DFT results

Calculations on monolayer phosphorene stacked on monolayer BiOBr with r2SCAN+rVV10 with HSE06 band edges (remark: this method failed a lab check: barrier for holes) yield a valence-band edge of BiOBr above that of phosphorene of -2.533 eV. With r2SCAN, we obtain for largely disordered CaZr on amorphous HfO2 with 4.5 O/nm² between them (remark: a learned potential made the glass; this method failed its lab check) a metal gate effective work function of 3.299 eV. Calculations on LaSb(100) on a Ni3Se2(10-11) substrate with r2SCAN+rVV10 yield a W_sep of 1.03 J/m², a minimum atom–atom distance between film and substrate of 2.64 Å and a contact potential Vc of -0.70 eV. Calculations on a-B0.6Ta0.4O1.9/GaN with r2SCAN with hybrid band edges (remark: a learned potential made the glass; this method failed a lab check: barrier for electrons) yield a conduction-band edge of B0.6Ta0.4O1.9 above that of GaN of 1.867 eV. With r2SCAN with HSE06 band edges, we obtain for 4H-SiC(000-1) contacted by La (remark: this method failed its lab check) a Schottky barrier Φn of 2.08 eV and a Schottky barrier Φp of 1.05 eV. Calculations on C in place of As or P at the interface of In0.5Ga0.5As on InP(001) (1.43×10¹⁴ per cm²) with r2SCAN yield a ΔE_seg (InP bulk → interface) of -0.22 eV, a ΔE_seg (In0.5Ga0.5As bulk → interface) of 0.08 eV and a site-energy difference ΔE (In0.5Ga0.5As interior − InP interior) of -0.30 eV. With r2SCAN+rVV10, we obtain for TiAl(001) on a FeSe2(101) substrate (remark: this method failed a lab check: work of separation) a W_sep of 3.33 J/m². With r2SCAN+rVV10, we obtain for I-42m Cu2CdGeSe4(001) on P-4m2 AlGaAs2(001) [zincblende (100)] a W_sep of 1.20 J/m², a minimum atom–atom distance between film and substrate of 2.33 Å and an interface dipole Δ of -0.72 eV.